First-principles data

PBE run on TeCrO6 in Pm finished: calculated minimum direct band gap = 1.106 eV